PBEsol run on Al2C2TaTi3 (P3m1, trigonal) finished: energy of formation = -0.74 eV/atom
HSE06 run on ZnGa2S4 (P-42m), Cd substituting for Zn, 1 in 4 finished: calculated widest gap near the Fermi level = 3.043 eV, calculated gap between filled and empty levels = 3.043 eV
DD-RSH-CAM run on K3CoN6O12 (Fm-3) finished: calculated widest gap near the Fermi level = 7.488 eV, calculated gap between filled and empty levels = 7.488 eV
PET-OMat-S (machine-learned potential) run on Pt4RhV5 (P4/mmm, tetragonal) (remark: without LO-TO splitting) finished: top optical phonon = 284 cm-1
HSE06 run on C40 CrSi2 (P6_222, hexagonal), Y_Cr defect, dopant: Y, 16.7% finished: calculated gap between filled and empty levels = 0.000 eV
HSE06 run on ordered MoTe0.25Se0.5S1.25, sheet finished: calculated band gap = 2.06 eV
HSE06 run on Co2CuNb (Fm-3m, cubic) (remark: doubtful: it includes the strain energy of another functional's geometry) finished: energy of formation = 0.25 eV/atom
PET-OMat-S (machine-learned potential) run on AlInN3Sc (C2/c, monoclinic) finished: volume = 11.1 Å³/atom
r2SCAN run on 9R-BaO3Ru finished: energy of formation = -2.06 eV/atom
r2SCAN+rVV10 run on S2Te (C2, monoclinic), Se_S defect, site fraction 1/16 (remark: doubtful: it includes the strain energy of another functional's geometry) finished: substitution energy = 0.06 eV
HSE06 run on Zr3In2Al (P4/mmm), neutral Al-on-Zr antisite (next to 8 In and 4 Zr), 24-atom cell, from the pure elements (remark: doubtful: it includes the strain energy of another functional's geometry) finished: defect formation energy = 0.59 eV
PBEsol+DMFT run on Ni2P2Sc (I4/mmm, tetragonal) finished: largest lasting moment of a d shell in the paramagnet = 0.000 μB, largest instantaneous moment of a d shell = 0.953 μB, mass enhancement of the quasiparticles = 1.116
WC run on SbSn4Sr3 (I4/mcm, tetragonal), Ba_Sr defect (11-fold site), site fraction 1/12 finished: density of states within about 0.4 eV of the Fermi level = 0.484 states/eV per atom
r2SCAN run on Zr3Pt4Si4 (C2/m), Bi substituting for Si (next to 6 Pt and 3 Zr), 1 in 12 finished: density of states within about 0.4 eV of the Fermi level = 0.352 states/eV per atom
HSE06 run on Ba2PPd6Sn (R-3m, rhombohedral), v_Ba^{×} defect, 30 atoms per supercell (remark: doubtful: the average over energy may be far from the value at the Fermi level itself, and can even change the other way) finished: density of states within about 0.4 eV of the Fermi level = 0.255 states/eV per atom
PBEsol+D3(BJ) run on ordered In0.25Al0.75P (010) surface (Cm, monoclinic), 9.8 Å thick finished: calculated smallest direct gap = 1.852 eV
r2SCAN+SOC run on AcSe2Tl (11-20) surface (R-3m, rhombohedral), 4.5 Å thick (remark: doubtful: it includes the strain energy of another functional's geometry) finished: surface energy = 0.46 J/m2
r2SCAN run on LaRh2Zn5 (Immm, orthorhombic) finished: energy of formation = -0.43 eV/atom
HISS run on ordered Ca3Ga0.5Al0.5 (100) surface (I4/mmm, tetragonal), 13.1 Å thick (remark: doubtful) finished: density of states within about 0.2 eV of the Fermi level = 0.597 states/eV per atom
rVV10 run on Hf2S4Se2Ta (C2/m, monoclinic) (remark: without LO-TO splitting) finished: top optical phonon = 333 cm-1
r2SCAN run on ordered TiCoCuGa0.5Al0.5 (P-4m2, tetragonal) finished: lattice constant a = 4.151 Å, lattice constant c = 5.880 Å
PBEsol run on AgIr2Mg6 (11-20) surface (P-3m1, trigonal), 6.8 Å thick finished: density of states within about 0.2 eV of the Fermi level = 0.478 states/eV per atom
PBEsol run on TaWMo, (100) film, about 13 Å thick, with Ti for the outermost Mo finished: density of states within about 0.2 eV of the Fermi level = 0.930 states/eV per atom
PBEsol run on Ti2Ir3Sn2 (R3m), (11-20) surface, 4.4 Å film finished: density of states within about 0.2 eV of the Fermi level = 0.867 states/eV per atom